| Crystal | Space group | Case | Theory | Remark | Result |
|---|---|---|---|---|---|
| boron arsenide (BAs) | F-43m | [100] tensile test at a constant confining pressure of 4 GPa, other stresses relaxed, stress and strain measured from the hydrostatically compressed state | r²SCAN | - | enthalpy per atom at 1% tensile strain relative to zero strain 1.2 meV per atom; enthalpy per atom at 2.5% tensile strain relative to zero strain 7.2 meV per atom; enthalpy per atom at 5% tensile strain relative to zero strain 28.4 meV per atom; enthalpy per atom at 7.5% tensile strain relative to zero strain 63.4 meV per atom; enthalpy per atom at 10% tensile strain relative to zero strain 111.5 meV per atom; enthalpy per atom at 12.5% tensile strain relative to zero strain 172.1 meV per atom |
| wurtzite aluminum nitride | P6_3mc | Hf on the Al site adjacent to Ca on the Al site, charge +1, spin 1/2, about C1 symmetry, nucleus: Ca with 5 N at 2.16 to 2.76 Å, part of the defect, 2.19 Å from the atom with the most spin | r²SCAN on HSE06 geometries | the sign means little, as η is near 1 | quadrupole coupling constant e²qQ/h of ⁴³Ca 2.73 MHz |
| monoclinic hafnium oxide | - | interstitial H atom adjacent to La on the Hf site, charge +1, C1 symmetry, local vibrational mode: the 2nd highest of 2, a bend or wag of H across its bond to O | RPBE at r²SCAN's lattice | - | harm. freq. 833 cm⁻¹ |
| (0001) surface of β-Si3N4 covered with NH2 (6.0 nm⁻²) and NH (6.0 nm⁻²) | - | reaction N-SiBr3* + NH3 → N-SiBr2(NH2)* + HBr (co-reactant's ligand exchange; following N-H* + SiBr4 → N-SiBr3* + HBr; the grafted Si is bonded to one NH of the surface), calculated in a cell of 1.50 square nanometers | transition-state theory on HSE06-D3(BJ)//r²SCAN+rVV10 | r2SCAN+rVV10 missed its lab check on barriers; the products lie above the transition state | common logarithm of the rate coefficient in s⁻¹ for reaction from the adsorbed state at T = 300 °C 9.3; common logarithm of the rate coefficient in s⁻¹ for reaction from the adsorbed state at T = 400 °C 10.0 |
| the aqueous conversion of [Ge(C7H4O3)(OH)3]⁻ (trigonal bipyramidal, singlet, ligand bound by 1 carboxyl O and 1 phenolic O) to [Ge(C7H5O3)(OH)4]⁻ (trigonal bipyramidal, singlet, ligand bound by 1 carboxyl O, protonated at phenolic O) | - | balanced by liquid water; ligand, in any protonation state: salicylate | ωB97M-V/SMD//B3LYP-D4 with 12 explicit outer waters and a learned potential's vibrations | not checked against measurements; unsure by about 10 kJ/mol | standard Gibbs free energy change at 25 °C 13.0 kJ mol⁻¹ |
| gaseous Sn(OAc) | - | name: (acetato)tin | G0W0@ωB97X-D3(BJ)//ωB97X-D3(BJ) | not checked against measurements | binding energy of occupied level 1, counted from the highest, with levels of like energy grouped 6.8 eV; binding energy of occupied level 2, counted from the highest, with levels of like energy grouped 10.2 eV; binding energy of occupied level 3, counted from the highest, with levels of like energy grouped 10.7 eV; binding energy of occupied level 4, counted from the highest, with levels of like energy grouped 11.4 eV; binding energy of occupied level 5, counted from the highest, with levels of like energy grouped 13.9 eV; binding energy of occupied level 6, counted from the highest, with levels of like energy grouped 14.1 eV |
| chlorine-terminated Si0.5Ge0.5 (100) in the 2×1 reconstruction with singly capped dimer atoms | - | one impact of a neutral 5 eV H atom, incident along the surface normal, on a trajectory passing 0.53 Å from the Cl atom 2.0 Å above the top and 1.22 Å from the Ge atom at the top, substrate at 0 K, depth measured down from the topmost host atom, negative above it | r²SCAN molecular dynamics | one trajectory, not a mean | slab kinetic energy at 11.4 fs 0.13 eV; slab kinetic energy at 13.5 fs 0.13 eV; slab kinetic energy at 17.7 fs 0.13 eV; slab kinetic energy at 19.8 fs 0.13 eV; slab kinetic energy at 21.9 fs 0.13 eV; slab kinetic energy at 26.1 fs 0.12 eV |
| rhodium aluminide (RhAl) | Pm-3m | vacancy-assisted In migration, substitutional on the Rh site, paired with a Rh vacancy, chemical potentials limited by the elemental phases or spontaneous vacancy formation, competing compounds neglected | RPBE on r²SCAN geometries | the same calculation in r2SCAN missed its lab check; may not be converged with the cell's size; an upper bound; diffusion in real samples may be far faster | Rh-rich activation energy for diffusion via equilibrium vacancies 4.39 eV; Al-rich activation energy for diffusion via equilibrium vacancies 2.81 eV |
| reaction of ScCl3 with Si2Cl6 to form Sc(SiCl3)Cl2 and SiCl4 in the gas phase | - | - | PBE0-D3(BJ)//ωB97X-D3(BJ) | not checked against measurements; an atom bridges the metal and another atom in the product | H(products) − H(reactants) at 298 K 60.4 kJ mol⁻¹ |
| bulk solid phase of CoO | Fm-3m | etch reaction CoO(s) + 2 H(Me2amd)(g) → Co(Me2amd)2(g) + H2O(g) (Me2amd = N,N'-dimethylacetamidinate) | rev-vdW-DF2//r²SCAN+rVV10 | only r2SCAN+rVV10 has a lab check's verdict; another spin state is close in energy | overall energy of reaction per atom etched 0.53 eV |
| C-type yttrium oxide | - | Sn on the Y site, 6-coordinate Y site, mean Y–O bond length 2.28 Å, spin-only moments 1 μB (charge 0) and 0 μB (charge -1) | HSE06 + one-dimensional multiphonon theory | one charge is never the lowest (negative U); the host also self-traps holes; other routes probably dominate; depends on where the coupling is taken; such values missed their lab check badly, and real capture can be far faster | σp (direct multiphonon, 300 K, q = -1) 2.2e-23 cm²; σp (direct multiphonon, 450 K, q = -1) 7e-22 cm²; hole capture coefficient Cp at 300 K by direct multiphonon capture, initial charge state -1 1.5e-16 cm³/s; thermal activation energy of σp near 300 K, hole capture by the defect in charge state -1 0.19 eV |
| Ru(C6H6)(chd) adsorbed on Ru(10-15) precovered with 5.9 NH per nm² | - | 1.69 nm² cell, chd: 1,3-cyclohexadiene | rev-vdW-DF2 | the layer rearranges into a higher form than its reference, and a lower one may exist; the search may have missed a lower arrangement of the layer | shortest adsorbate-surface Ru-Ru bond length 2.57 angstrom; shortest adsorbate-to-substrate C–Ru bond distance 2.17 angstrom; longest intra-adsorbate Ru-C bond length 2.29 angstrom; longest C-C bond length in the adsorbate 1.54 angstrom |
| 4H-silicon carbide | - | B on the Si site adjacent to B on the C site, 4H, q = -1, Cs symmetry | RPBE at r²SCAN's lattice | - | average interatomic distance between the defect's B nearest to C and its 3 neighbouring C atoms 1.699 angstrom; average interatomic distance between the defect's B nearest to Si and its 3 neighbouring Si atoms 1.937 angstrom |
| N dangling bond (backed by two Si) with O in place of the N near the interface of Si3N4 on the polar faces of GaN | - | a-Si3N4/GaN(0001) Ga-face, interface 1, 2.7 Å into the a-Si3N4 | HISS | one site in one model; shallow levels aren't counted | stable charge state q for EF anywhere in the GaN band gap 0.00 e |
| 2H-WS2 (P63/mmc) substitutionally doped with manganese to 7.7×10²⁰ cm⁻³ (4.17% of the tungsten sites) | - | 3D bulk layered phase, charge-neutral ordered dopants, undoped r2SCAN+rVV10 cell, mm2 dopant site, no spin-orbit | LAK on r²SCAN+rVV10 geometries | not checked against measurements; another form is close in energy, and other methods may prefer it | doping-induced conduction band edge shift (aligned at the host cores) 0.040 eV; Bloch spectral weight of the CB edge 84 %; Mn contribution to the conduction band minimum 4.2 %; CBM spin splitting (minority − majority) -0.077 eV |
| bare, unpassivated (0001) surface of the α polymorph of Al2O3 | - | surface Al atom (bonded to 3 O, and to I of the adsorbate; 0.4 Å above the adsorbate-free surface's top heavy atom; one of 3 alike) beside intact adsorbed TiI4, θ = 0.73 nm⁻² | PBEsol ΔSCF on r²SCAN+rVV10 geometries | its lab check passed, but had no case like this; partly dissociated, with a bond stretched by over 18%; its calibration, in a metal, may not carry over; at best metastable, as a reacted form is lower | EB(Al 2p3/2) (adsorbate-free surface E_vac = 0, calibrated to one experimental line) 78.59 eV |